Simulation summary

According to r2SCAN, YCdAl in P63/mmc has a density of states within about 0.2 eV of the Fermi level of 0.606 states/eV per atom.

At the AM05 level, Sc2FeCo3 in R-3m shows a density of states within about 0.2 eV of the Fermi level of 1.169 states/eV per atom, a spin polarisation near the Fermi level of -16.09 % and a largest spin moment on one atom of 1.795 μB.

According to HSE06, hexagonal BaIrO3 (barium iridate) in No. 194 has a density of states within about 0.2 eV of the Fermi level of 0.362 states/eV per atom.

According to SG4, LuNi4Ga2Al in R-3m (+0.5% biaxial strain in the (10-10) plane) has a density of states within about 0.2 eV of the Fermi level of 0.483 states/eV per atom.

At the vdW-DF-C09 level, Co4AgRu5 in P4/mmm (+2% uniaxial strain along [100]) shows a density of states within about 0.2 eV of the Fermi level of 1.294 states/eV per atom, a spin polarisation near the Fermi level of -7.84 % and a largest spin moment on one atom of 0.842 μB.

At the r2SCAN level, tetragonal Ti-Pd compound Ti3Pd5 in No. 123 (uniaxially strained by -2.4% along [100]) shows a density of states within about 0.2 eV of the Fermi level of 0.660 states/eV per atom, an energy relative to the unstrained cell of 1.622 meV/atom and a uniaxial stress, positive in tension of -1.088 GPa.

According to PBEsol, rhombohedral Mn2MoN (manganese molybdenum nitride) in No. 160 (-2% (11-20) biaxial strain) has a density of states within about 0.2 eV of the Fermi level of 1.015 states/eV per atom, a mean Fermi velocity of 2.585 10⁵ m/s, a spin polarisation near the Fermi level of -4.01 %, a largest spin moment on one atom of 0.878 μB, an energy relative to the unstrained cell of 12.65 meV/atom and a mean in-plane stress, positive in tension of -10.21 GPa.

According to LDA, hexagonal TiNi3SiGe in No. 187 has a density of states within about 0.2 eV of the Fermi level of 0.690 states/eV per atom.

According to LDA (VWN), Zr4SiN5 in R-3m (remark: doubtful) has a density of states within about 0.2 eV of the Fermi level of 0.371 states/eV per atom.

At the r2SCAN level, trigonal AuNi2InSb (gold nickel indium antimonide) in No. 156 shows a density of states within about 0.2 eV of the Fermi level of 0.383 states/eV per atom, a shear modulus (Hill average) of 43.40 GPa, a Young's modulus (Hill average) of 116.7 GPa, an elastic constant C11 of 189.0 GPa, an elastic constant C12 of 115.9 GPa and an elastic constant C13 of 81.62 GPa.

At the LDA level, trigonal MgYRh2Ge2 (magnesium yttrium rhodium germanide) in No. 164 shows a density of states within about 0.2 eV of the Fermi level of 0.426 states/eV per atom.

According to TM, cubic Cr-Mo compound Cr3Mo5 in No. 229 has a density of states within about 0.2 eV of the Fermi level of 0.623 states/eV per atom.

At the HSE06 level, tetragonal Ba-Au-Zn-Ga compound Ba2Au4Zn3Ga in No. 115 (+4.5% (001) biaxial strain) shows a density of states within about 0.2 eV of the Fermi level of 0.267 states/eV per atom.

At the SG4 level, rhombohedral Cu-Pb compound Cu6Pb in No. 166 shows a density of states within about 0.2 eV of the Fermi level of 0.294 states/eV per atom.

According to PBEsol, orthorhombic Co-Ni-Pd compound CoNiPd4 in No. 38 (in the IrNiPd4 lattice) has a density of states within about 0.2 eV of the Fermi level of 1.527 states/eV per atom, a spin polarisation near the Fermi level of -77.65 % and a largest spin moment on one atom of 2.098 μB.

At the HISS level, monoclinic Zr2CoPtSi2 (zirconium cobalt platinum silicide) in No. 12 shows a density of states within about 0.2 eV of the Fermi level of 0.312 states/eV per atom, a shear modulus (Hill average) of 129.2 GPa, a Young's modulus (Hill average) of 319.7 GPa, a Poisson's ratio (Hill average) of 0.238, a longitudinal speed of sound in a polycrystal of 6.487 km/s and a transverse speed of sound in a polycrystal of 3.805 km/s.

According to HSE06, Lu3Co2Zn in P4/mmm has a density of states within about 0.2 eV of the Fermi level of 0.490 states/eV per atom, a spin polarisation near the Fermi level of 11.40 % and a largest spin moment on one atom of 1.608 μB.

According to r2SCAN, tetragonal Ni-Au compound NiAu3 in No. 139 (remark: doubtful: the average over energy may be far from the value at the Fermi level itself, and can even change the other way) has a density of states within about 0.2 eV of the Fermi level of 0.550 states/eV per atom.

At the LDA (VWN) level, tetragonal Ru-Pt compound Ru5Pt4 in No. 139 shows a density of states within about 0.2 eV of the Fermi level of 0.899 states/eV per atom.

According to PBEsol, Fe6GaIn in P4/mmm has a density of states within about 0.2 eV of the Fermi level of 0.463 states/eV per atom, a spin polarisation near the Fermi level of -32.33 %, a shear modulus (Hill average) of 69.87 GPa, a Young's modulus (Hill average) of 185.8 GPa, an elastic constant C11 of 225.8 GPa and an elastic constant C12 of 158.2 GPa.

According to PBEsol, tetragonal In-Sn compound InSn3 in No. 122 (remark: doubtful: the k-mesh, or the interpolation on it, may be too coarse) has a density of states within about 0.2 eV of the Fermi level of 0.420 states/eV per atom.

According to PBEsol, rhombohedral LaLuAsBi in No. 160 (-1.5% (0001) biaxial strain) has a density of states within about 0.2 eV of the Fermi level of 0.213 states/eV per atom, a mean Fermi velocity of 5.854 10⁵ m/s, an energy relative to the unstrained cell of 3.918 meV/atom and a mean in-plane stress, positive in tension of -1.408 GPa.

According to r2SCAN, TiMn4Al in F-43m (-1.5% biaxial strain in the (111) plane) has a density of states within about 0.2 eV of the Fermi level of 1.171 states/eV per atom, an energy relative to the unstrained cell of 6.343 meV/atom and a mean in-plane stress, positive in tension of -5.674 GPa.

At the HSE06 level, NpAl2 in Fd-3m shows a density of states within about 0.2 eV of the Fermi level of 0.406 states/eV per atom, a spin polarisation near the Fermi level of 5.29 % and a largest spin moment on one atom of 3.874 μB. Experiment gives it an ordered moment of 1.5 μB (cubic Laves phase (MgCu2 type), for Np, neutron diffraction or Mössbauer).

According to rev-vdW-DF2, rhombohedral VHfCN in No. 160 (uniaxially strained by +1.5% along [1-100]) has a density of states within about 0.2 eV of the Fermi level of 0.467 states/eV per atom and a mean Fermi velocity of 3.858 10⁵ m/s.

At the MGGAC level, rhombohedral LaNiO2 (lanthanum nickel oxide) in No. 166 (in the GdNiO2 lattice) (remark: doubtful) shows a density of states within about 0.2 eV of the Fermi level of 1.152 states/eV per atom and a spin polarisation near the Fermi level of -100 %.

At the r2SCAN level, orthorhombic Co-Ni-Cu compound Co2Ni2Cu3 in No. 44 (under 16 GPa) shows a density of states within about 0.2 eV of the Fermi level of 0.736 states/eV per atom, a spin polarisation near the Fermi level of -59.31 % and a largest spin moment on one atom of 1.846 μB.

According to r2SCAN, AlB2-type hafnium diboride (+3% [0001] uniaxial strain, lateral dimensions fixed) has a density of states within about 0.2 eV of the Fermi level of 0.098 states/eV per atom, an energy relative to the unstrained cell of 12.29 meV/atom and a uniaxial stress, positive in tension of 13.19 GPa.

According to r2SCAN, rhombohedral SrCuF6 (strontium copper fluoride) in No. 166 has a density of states within about 0.2 eV of the Fermi level of 0.300 states/eV per atom, a spin polarisation near the Fermi level of 99.15 % and a largest spin moment on one atom of 0.628 μB.

At the LDA level, antiperovskite Sc3InN (under 6 GPa) shows a density of states within about 0.2 eV of the Fermi level of 0.449 states/eV per atom.

At the r2SCAN+rVV10 level, monoclinic HfMo2Se4Te2 in No. 8 shows a density of states within about 0.2 eV of the Fermi level of 0.441 states/eV per atom.

At the BEEF-vdW level, TiAl6 in C2/m shows a density of states within about 0.2 eV of the Fermi level of 0.693 states/eV per atom.